[SOGGA] Rh1 Ru1 (space group Pmmn, #59), with the lattice vectors of RuPt: density of states within about 0.2 eV of the Fermi energy = 1.097 states/eV per atom, average electron speed at the Fermi level = 4.632 10⁵ m/s
[DFT-PBEsol] SrCoS2O8 (space group C2/m): magnetization M = 0.25 Bohr magnetons per atom
[DFT (r2SCAN)] In1 La1 Y1 Zn1 (space group F-43m, #216): atomic volume = 27.0 Å^3/atom
[DFT (r2SCAN)] Al3 In1 P3 Sb1 (space group P3m1, #156): volumetric mass density = 3.567 g/cm^3, mean nearest-neighbour distance = 2.436 Å, length of lattice vector a = 4.058 Å, c = 13.40 Å, ⟨d⟩ from the Sb site to its 4 NNs = 2.597 Å